crystal; symmetry; measured; functional; remark; E_f [eV/atom]
YScC; P2/m; -; AM05; -; -0.4
Sb2S3; Fdd2; Sb2S3 (amorphous): formation enthalpy -147 kJ/mol (298 K); PBEsol; -; -0.2
Ba2ZnCuP2; P-6m2; -; LDA; -; -0.8
Au2In2SnSb; R3m; -; SCAN; doubtful: it includes the strain energy of another functional's geometry; -0.2
Cd6PbTe7; R3m; -; PBEsol; -; -0.3
LiSrCuCl3F3; P1; -; PBEsol; "not the ground state; doubtful"; -2.0
KC2S2; I4/mmm; -; r²SCAN+D3(BJ); -; -0.3
Mo4Rh3Pt; Fmm2; -; LAK; doubtful: it includes the strain energy of another functional's geometry; -0.2